Simulation summary

formula  space group  case  method  relative volume variation [%]
Cu₃PSb  P6̄m2  under 15 GPa pressure  PBEsol  -12.00
YbSnWO₆  P4mm  under 3 GPa pressure  PBEsol  -1.614
hafnium titanate  I4̄m2  under 5 GPa pressure  PBEsol  -2.526
CdPbO₂  P4mm  under 1.5 GPa pressure  rev-vdW-DF2  -4.961
Ga₂TeSe  P3m1  under 6 GPa pressure  r2SCAN+D3(BJ)  -12.69
LaIrGe₃  I4mm  under 6 GPa pressure  PBE  -5.046
In2NiSn  P3m1  at 2 GPa  PBE  -3.986
YAgOS  I4̄m2  under 4 GPa pressure  PBE  -4.590